{"compound": "Si(110), with one H on each top Si atom", "system": "reaction Si-H* + B2H6 → Si-B2H5* + H2, 1.25 nm² cell", "method": "optB88-vdW//r2SCAN+rVV10", "remark": "not checked against measurements; the gaseous product is hardly bound there", "ΔE, separated reactants → adsorbed products [eV]": 1.07}
{"compound": "capture of a free electron by vapor-phase In(OH)₂ with dissociation to In(OH)⁻ + OH", "method": "B2GP-PLYP-D3(BJ)//ωB97X-D3(BJ)", "remark": "not checked against measurements", "thermodynamic threshold energy at 0 K [eV]": 1.63}